Calculated properties

| Formula | Symmetry | System | Theory | Remark | Binding energy of the lowest-energy configuration found (positive = attractive) [eV] |
|---|---|---|---|---|---|
| Ru | P63/mmc | N-O pair (interstitial N and interstitial O), 96-site supercell | r²SCAN | not checked against measurements | 0.017 |
| copper | Fm-3m, cubic | interstitial B paired with Ni substituting for Cu, supercell size: 108 sites | RPBE on rescaled r2SCAN geometries | not checked against measurements; the lone B has another site of nearly the same energy | 0.441 |